Computed values

ScCoPt2 (P4/mmm); DFT-r2SCAN; shortest Co–Pt bond length 2.75 Å; shortest Sc–Pt bond length 2.75 Å
KNaPo (Pnma); r²SCAN+rVV10; shortest Na–Po bond length 3.18 Å; shortest K–Po bond length 3.60 Å
LiBaCeS3 (Cmcm); r²SCAN+rVV10; shortest Li–S bond length 2.39 Å; shortest Ce–S bond length 2.83 Å; shortest Ba–S bond length 3.17 Å
Sc4CoIr2Zn (R-3m); DFT-r2SCAN; shortest Sc–Co bond length 2.73 Å; shortest Sc–Ir bond length 2.76 Å; shortest Sc–Zn bond length 2.81 Å
BaIn2ThTe4 (P2/m); r²SCAN+rVV10; shortest Th–Te bond length 3.11 Å; shortest In–Te bond length 3.29 Å; shortest Ba–Te bond length 3.42 Å
Ca2Ni3RuP4 (P-4m2); DFT-r2SCAN; shortest Ni–P bond length 2.26 Å; shortest Ru–P bond length 2.36 Å; shortest Ca–P bond length 2.97 Å
YZn2Ge2 (Cmcm); DFT-r2SCAN; shortest Zn–Ge bond length 2.58 Å; minimum Ge–Ge interatomic distance 2.81 Å; shortest Y–Ge bond length 2.95 Å
NbNiSe5 (Cmcm); r²SCAN+rVV10; shortest Ni–Se bond length 2.37 Å; shortest Nb–Se bond length 2.61 Å